{"formula": "ordered Hf0.75Ti0.25C", "sg": "Pmmm", "case": "neutral Ti on the Hf site (TiHf) (site 2 of 2), 32-atom supercell, elemental reference states", "xc": "PET-OMat-S (machine-learned potential)", "ΔEf [eV]": 0.45}